rev-vdW-DF2 run on bare (110)-oriented Mo, band of the antisymmetric W-F stretch of F bonded to Mo and W (2 modes per cell) at the reacting site before the step WF5* → WF4* + F* (earlier: WF6 dissociates at its bond to F), slab model with a cell area of 1.1 nm² finished: average bond length for the stretching mode = 1.992 Å